Computed values

r2SCAN gives Pd₇SnSb₂ (space group I4/mmm, No. 139) a states at the Fermi level per eV per atom of its element (Pd 4d) of 0.17, a states at the Fermi level per eV per atom of its element (Sn 5s) of 0.043, a states at the Fermi level per eV per atom of its element (Sn 5p) of 0.32, a states at the Fermi level per eV per atom of its element (Sb 5s) of 0.023 and a states at the Fermi level per eV per atom of its element (Sb 5p) of 0.41.
r2SCAN gives BiSc₂IrO₈ (space group Cmmm, No. 65) an elastic constant (C11) of 406 GPa, an elastic constant (C12) of 22.3 GPa, an elastic constant (C13) of 133 GPa, an elastic constant (C22) of 312 GPa, an elastic constant (C23) of 119 GPa and an elastic constant (C33) of 398 GPa.